Calculated properties

## gold aluminum telluride (AuAlTe2) (I-42d, tetragonal)
MS2 results
remark: doubtful: it includes the strain energy of another functional's geometry
ΔHf: -0.3 eV atom⁻¹

## tungsten gold selenide (WAuSe4) (P2/m, monoclinic)
r²SCAN results
ΔHf: -0.2 eV atom⁻¹

## ScBr2Cl (C2/m)
DFT-LDA results
remark: doubtful: it includes the strain energy of another functional's geometry
ΔHf: -2.1 eV atom⁻¹

## Cs2Na2HfTe4 (C222)
r²SCAN results
ΔHf: -1.2 eV atom⁻¹

## zinc cadmium telluride (ZnCd2Te3) (Cmc21, orthorhombic)
r²SCAN results
ΔHf: -0.6 eV atom⁻¹

## LaNaOSe (P4/nmm, tetragonal)
BEEF-vdW results
ΔHf: -2.4 eV atom⁻¹

## Au2SiSe3 (Cc, monoclinic)
r²SCAN+SOC results
ΔHf: -0.2 eV atom⁻¹

## HfMoPtS6 (P3m1)
HSE results
remark: doubtful: it includes the strain energy of another functional's geometry
ΔHf: -0.8 eV atom⁻¹